Formula  System  Functional  Remark  Result
(0001) surface of β-Si3N4 with 6.0 NH2 nm⁻² and 6.0 NH nm⁻²  etch step (*N)2(*NH)Si(NH2) + HF(g) + H2O(g) → (*N)2SiF(NH2)···*NH2 + H2O(g) (HF adding across the Si-N back bond (to *NH), with H2O as the proton's relay), 1.50 nm² supercell  ωB97M-V//r2SCAN+rVV10 with a CCSD(T) cluster correction  r2SCAN+rVV10 missed its lab check on barriers; a lower path may exist  ΔE‡ relative to the adsorbed state 1.50 eV; transition-state energy vs. reactants at infinite separation 0.22 eV; reverse activation barrier relative to an intermediate 0.66 eV
OH-terminated α-cristobalite SiO2(101) with 4.9 OH nm⁻² as single silanols  reaction O-GaEt2* + N2O → O-GaEt(OEt)* + N2 (oxidant's insertion; following O-H* + GaEt3 → O-GaEt2* + C2H6; the grafted Ga is bonded to one O and one OH of the surface), cell area 1.63 nm²  HSE06-D3(BJ)//r2SCAN+rVV10 with a CCSD(T) cluster correction  not checked against measurements  transition-state energy above the adsorbed reactants 2.00 eV; relative energy of the TS (separated reactants = 0) 1.74 eV; transition-state energy relative to the adsorbed products 5.65 eV; overall ΔE‡ including the desorption step (greatest rise from any state to any that follows it) 2.00 eV
(2×1) Ge(100) with one hydrogen atom chemisorbed on each atom of the surface dimers  etch step (*Ge)2(*GeH)GeBr + HBr(g) → (*Ge)2GeBr2 + *GeH2 (HBr breaking the Ge-Ge dimer bond), cell area 1.28 nm²  HSE06-D3(BJ)//r2SCAN+rVV10 with a ωB97M-V cluster correction  r2SCAN+rVV10 missed its lab check on barriers  intrinsic activation barrier (referenced to the adsorbed reactants) 1.53 eV; relative TS energy (separated reactants = 0) 1.30 eV; reverse activation energy 1.40 eV; overall energy barrier (largest rise from any state to a later one) 1.53 eV
H-covered Si(001)-2×1  reaction GeH3SiH3(g) + H* → GeH3* + SiH4(g) (exchange with a surface group; the molecule's Ge atom gives one of its own H atoms to the leaving group, and takes the surface's) at a surface Si atom, 2.36 nm² cell  rev-vdW-DF2//r2SCAN+rVV10  not checked against measurements  transition-state energy above the adsorbed reactants 1.46 eV; relative energy of the TS (separated reactants = 0) 1.08 eV; transition-state energy relative to the adsorbed products 1.56 eV; overall ΔE‡ including the desorption step (greatest rise from any state to any that follows it) 1.46 eV
otherwise H-covered 2×1 surface of 3C-SiC(001)  reaction SiHCl3(g) → SiHCl2* + Cl* (dissociative adsorption) at the two atoms of one dimer (bare Si and bare Si), 1.52 nm² supercell  HSE06-D3(BJ)//r2SCAN+rVV10  r2SCAN+rVV10 missed its lab check on barriers  transition-state energy relative to the adsorbed state -0.01 eV; saddle-point energy relative to the separated reactants -0.77 eV; reverse activation energy 2.61 eV; overall energy barrier (largest rise from any state to a later one) 0.00 eV